Calculated properties

| crystal | symmetry | case | functional | remark | result |
|---|---|---|---|---|---|
| AgGaSnSe<sub>4</sub> | I-4 | - | DFT-r2SCAN | signs depend on the cell's orientation | second-harmonic coefficient (d14) 57.0 pm/V; second-harmonic coefficient (d31) -5.16 pm/V |
| weberite-type La<sub>3</sub>TaO<sub>7</sub> | - | - | DFT-r2SCAN | - | volume 15 Å³/atom |
| ZnSiSb<sub>2</sub> | I-42d | free carriers (electrons) | HSE06 + SOC | - | Seebeck coefficient at 900 K (doping 1e+18 per cm³) -666 μV/K; Seebeck coefficient at 900 K (doping 1e+19 per cm³) -489 μV/K; Seebeck coefficient at 900 K (doping 1e+20 per cm³) -295 μV/K; Seebeck coefficient at 900 K (doping 1e+21 per cm³) -128 μV/K |
| Cu2ZnSiTeSe3 | Cm | electrons | HSE06 + SOC | - | Seebeck coefficient at 900 K (doping 1e+18 per cm³) -492 μV/K; Seebeck coefficient at 900 K (doping 1e+19 per cm³) -302 μV/K; Seebeck coefficient at 900 K (doping 1e+20 per cm³) -148 μV/K |
| gallium(II) sulfide | P-6m2 | T/K = 300 | r²SCAN+rVV10 | - | median speed (heat carriers along the best direction) 2.2 km/s; median lifetime (heat carriers along the best direction) 46 ps |
| Li<sub>2</sub>MgPb | Fm-3m | - | r²SCAN + SOC | The undoped crystal's own electrons and holes change the coefficient by 10 μV/K or more up to 10²¹ per cm³ at 300 K, up to 10²¹ at 600 K and up to 10²¹ at 900 K, and the second set's often at heavier doping and lower temperature too. Those values hang on the overlap, and on giving electrons and holes the same relaxation time. r2SCAN can close a real gap. HSE06 gives these bands no gap | undoped carriers of each sign (300 K) 2.8e+21 per cm³; undoped carriers of each sign (600 K) 2.8e+21 per cm³; undoped carriers of each sign (900 K) 2.8e+21 per cm³ |
| heidornite (Na<sub>2</sub>Ca<sub>3</sub>B<sub>5</sub>O<sub>8</sub>(SO<sub>4</sub>)<sub>2</sub>(OH)<sub>2</sub>Cl) | - | - | DFT-r2SCAN | - | rms displacement along one axis at 0 K (O) 0.060 Å |
| Al<sub>2</sub>Te<sub>2</sub>Se | Imm2 | - | r²SCAN+rVV10 | - | highest mode slope 5.6 cm-1/GPa; highest mode Gruneisen parameter 0.40; least Gruneisen parameter of modes from 50 cm-1 -0.1; bulk modulus 29 GPa |
| Cu2Ga2SeS3 | C2 | electrons | r²SCAN + SOC | - | highest power factor over relaxation time (with a coefficient of at least 100 microvolt per K, 900 K) 7.5 ×10¹⁰ W/(m K² s) |
| YMnF7 | P21/c | - | r²SCAN+U and HSE06 | - | highest polar longitudinal frequency 729 cm-1 |
| Sn2(SO4)3 | R-3 | - | r²SCAN+rVV10 | without LO-TO splitting | highest zone-center phonon 1281 cm-1 |
| BaGaSb | P3m1 | T/K = 600 | r²SCAN+rVV10 | - | frequency below which heat is carried (50%) 53 cm-1; frequency below which heat is carried (90%) 89 cm-1 |
| Eu2PdH4 | Pnma | - | DFT-r2SCAN | - | rms displacement at 298 K (H, a) 0.201 Å; rms displacement at 298 K (H, b) 0.191 Å; rms displacement at 298 K (H, c) 0.198 Å |
| V<sub>3</sub>OF<sub>5</sub> | C2/m | - | r²SCAN+U | - | vibrational free energy (50 K) 56 meV/atom; vibrational free energy (100 K) 55 meV/atom; vibrational free energy (200 K) 46 meV/atom; vibrational free energy (298 K) 29 meV/atom; vibrational free energy (600 K) -63 meV/atom; vibrational free energy (1000 K) -241 meV/atom |
| gamma-Na2UF6 | - | - | r²SCAN+U | - | rms displacement along one axis at 298 K (Na) 0.129 Å; rms displacement along one axis at 298 K (U) 0.082 Å; rms displacement along one axis at 298 K (F) 0.128 Å |
| Ta<sub>3</sub>Ru<sub>5</sub>B<sub>2</sub> | P4/mbm | - | HSE06 + SOC | - | undoped Seebeck coefficient with scattering by density of states (300 K) -9 μV/K; undoped Seebeck coefficient with scattering by density of states (600 K) -20 μV/K; undoped Seebeck coefficient with scattering by density of states (900 K) -28 μV/K |